DFT results

When a neutral Co vacancy in HfTiIr2Co2Zn2 (P-4m2) (32-atom cell, from the pure elements) is calculated with HSE06 (remark: doubtful: it includes the strain energy of another functional's geometry), the formation energy is 1.24 eV. We ran vdW-DF-cx on the neutral germanium vacancy (4-fold site) in AlCa2Ge3Zn4 (P-4m2) (40-atom supercell, elemental reference states) (remark: doubtful: it includes the strain energy of another functional's geometry) and found that its formation energy is 1.38 eV. We ran r²SCAN on neutral indium on the tin site in B2In3Rh6Sn2 (P-62m) (26-atom supercell, elemental reference states) and found that its formation energy is 0.22 eV. We ran PBEsol on a neutral nitrogen interstitial defect in C2P2TiV3 (P3m1) (32-atom supercell, elemental reference states) and found that its formation energy is 2.03 eV.